Pt at the Au position (PtAu) in AuCu$_{3}$Al$_{2}$ [C2/c, no. 15] (sublattice concentration 1/8) was studied in HSE, where its density of states N(E) averaged over approximately E$_{F}$ ± 0.4 eV equals 0.174 states/eV per atom.
BaAl$_{4}$Se$_{7}$ [Pc, no. 7] was studied in DD-r2SCANH, where its calculated largest spacing between adjacent energy levels near the Fermi level equals 4.054 eV and its calculated E$_{gap}$ (HOMO-LUMO) equals 4.054 eV.
A neutral Ta-site vacancy (VTa) in TaSn$_{2}$S$_{4}$Se$_{2}$ [P$\bar{3}$m1, no. 164] (periodic cell with 36 atoms) was studied in HSE12s, where its density of states N(E) averaged over approximately E$_{F}$ ± 0.4 eV equals 0.254 states/eV per atom.
Within TASK, Rb$_{4}$RhO$_{4}$ [C2/m, no. 12] is found to have a largest local magnetic moment (spin contribution) of 1.652 μ_B.
Within MACE-MPA-0 (machine-learned potential), Ti$_{5}$Ga$_{11}$ [P4mm, no. 99] is found to have a formation energy from the elements of -0.39 eV/atom.
InTiF$_{5}$ [Imm2, no. 44] was studied in GGA-PBEsol, where its a equals 7.616 angstrom, its b equals 8.923 angstrom, its length of lattice vector c equals 3.906 angstrom, its calculated density equals 3.224 g/cm^3, its mean nearest-neighbour distance equals 1.967 angstrom and its min. internuclear distance equals 1.830 angstrom.
Within TM, the (10-10) surface of CdO [P63/m] (19.7 Å film) (remark: doubtful: it includes the strain energy of another functional's geometry) is found to have a specific surface energy of 0.87 J/m². In experiments on CdO (Fm-3m), the mean surface energy is 0.5 J/m² (rough surface enthalpy from heat of dissolution of powder, heat of solution calorimetry).
Within HSE, K$_{2}$LiInAs$_{2}$ [Cmce, no. 64] is found to have a calculated E$_{g}$^dir of 1.369 eV.
chalcopyrite LiGaTe2 [I-42d] was studied in DFT-LDA, where its effective mass of electrons equals 0.47 m_0.
Within r²SCAN, Cr at the Nb position (CrNb) in NbRhNi$_{4}$ [F$\bar{4}$3m, no. 216] (sublattice concentration 1/4) is found to have a substitution energy of 1.90 eV.
In substituting for Sn in Hf2SnS3Se3 [P3m1] (1 in 4) was studied in r2SCAN+D3(BJ), where its substitution energy equals 0.46 eV.
Within GGA-PBEsol, neutral antisite Ru on the Nb sublattice (RuNb) in TiNbRu$_{6}$ [P4/mmm, no. 123] (periodic cell with 32 atoms) is found to have a density of states N(E) averaged over approximately E$_{F}$ ± 0.4 eV of 1.149 states/eV per atom.
Within SevenNet-l3i5 (machine-learned potential), the (110) surface of Zr2Pt3Si4 [Cmce] (7.6 Å film) is found to have a specific surface energy of 1.25 J/m².
Within MVS, a (100)-oriented CaPtSiGe$_{2}$ surface [I4mm, no. 107] (film 17.4 angstroms in thickness) is found to have a density of states N(E) averaged over approximately E$_{F}$ ± 0.2 eV of 0.296 states/eV per atom.
Within HSE, Cs-site K (K_Cs) (8-fold site) in Cs3MnH5 [I4/mcm] (1 of 12 replaced) is found to have a calculated largest spacing between adjacent energy levels near the Fermi level of 3.316 eV, a calculated E$_{gap}$ (HOMO-LUMO) of 3.316 eV, a total magnetic moment per cell of 20 μ_B and a largest local magnetic moment (spin contribution) of 3.848 μ_B.
a (11$\bar{2}$0)-oriented CdHgSSe surface [P3m1, no. 156] (film 8.5 angstroms in thickness) was studied in PBEsol+D3(BJ), where its EA equals 4.55 eV.
LaTiO$_{3}$ [C2/m, no. 12] was studied in MACE-MPA-0 (machine-learned potential), where its formation energy from the elements equals -3.33 eV/atom.
A neutral Fe-site vacancy (VFe) (10-fold site) in HfFe$_{5}$B$_{2}$ [Immm, no. 71] (periodic cell with 24 atoms) was studied in PBEsol+DMFT, where its largest screened d-shell local moment in the paramagnetic phase equals 1.134 μ_B and its maximum instantaneous local moment of a d shell equals 2.012 μ_B.
Within HSEsol, a (001)-oriented LaRh$_{4}$Sn$_{6}$ surface [I$\bar{4}$2m, no. 121] (film 4.8 angstroms in thickness) is found to have a calculated E$_{g}$ of 0.00 eV.
CsAuCdSe$_{2}$ [C2/m, no. 12] was studied in HSE, where its calculated largest spacing between adjacent energy levels near the Fermi level equals 2.696 eV and its calculated E$_{gap}$ (HOMO-LUMO) equals 2.696 eV.
Within GGA-PBEsol, a neutral Au-site vacancy (VAu) (next to 5 Au and 5 Mn) in Mn$_{2}$Au$_{3}$Al [P4mm, no. 99] (24-atom cell, chemical potentials of the pure elements) is found to have a defect formation enthalpy ΔH$_{f}$ of 1.35 eV.
a (010)-oriented Pd$_{2}$Cu$_{3}$Ga$_{8}$ surface [Cmmm, no. 65] (film 6.1 angstroms in thickness) was studied in HSE, where its calculated E$_{g}$ equals 0.00 eV.
A neutral As vacancy in Ga4AsBi3 [P-43m] (32-atom cell, from the pure elements) was studied in HSE (remark: doubtful: it includes the strain energy of another functional's geometry), where its defect formation enthalpy ΔH$_{f}$ equals 3.54 eV.
a (101)-oriented Ru$_{2}$NiAl$_{3}$ surface [P4/mmm, no. 123] (film 8.4 angstroms in thickness) was studied in r2SCAN+rVV10, where its density of states N(E) averaged over approximately E$_{F}$ ± 0.2 eV equals 0.602 states/eV per atom.
Within r²SCAN, Sn at the Al position (SnAl) in L12 TiAl$_{3}$ (sublattice concentration 1/24) is found to have an a of 3.977 angstrom, a mean dopant-site bond length (CN = 12) of 2.870 angstrom and an atomic volume change ΔΩ/Ω$_{0}$ of 1.583 %.
Within AM05, Mo substituting for Ta (12-fold site) in Ta3B4 [Immm] (1 in 15) is found to have a density of states N(E) averaged over approximately E$_{F}$ ± 0.4 eV of 0.288 states/eV per atom.
A neutral As-site vacancy (VAs) (next to 3 Mo and 1 Nb) in MoNbAs$_{3}$ [C2/m, no. 12] (30-atom cell, chemical potentials of the pure elements) was studied in MACE-MPA-0 (machine-learned potential), where its defect formation enthalpy ΔH$_{f}$ equals 2.74 eV.
Within HSE, Ba3In2As3P [Cm] is found to have a cell volume per atom of 31.4 A^3/atom.
Within HSE, a (001)-oriented NbGe surface [P2$_{1}$3, no. 198] (film 7.6 angstroms in thickness) (remark: doubtful: it includes the strain energy of another functional's geometry) is found to have a specific surface energy of 1.90 J/m².
Within r2SCAN+D3(BJ)-ATM, Bi at the Te position (BiTe) (next to 2 Ba and 2 La) in BaLa$_{2}$Te$_{4}$ [Cmcm, no. 63] (sublattice concentration 1/16) is found to have a calculated largest spacing between adjacent energy levels near the Fermi level of 0.482 eV and a calculated E$_{gap}$ (HOMO-LUMO) of 0.482 eV.
Cd2ZnWO6 [P21/c] was studied in HSE, where its calculated largest spacing between adjacent energy levels near the Fermi level equals 4.017 eV and its calculated E$_{gap}$ (HOMO-LUMO) equals 4.017 eV.
Within HSE, a neutral Al vacancy (site 6 of 7) in Al7P3As4 [P1] (28-atom cell) is found to have a calculated E$_{gap}$ (HOMO-LUMO) of 0.000 eV, a total magnetic moment per cell of 1 μ_B and a largest local magnetic moment (spin contribution) of 0.315 μ_B.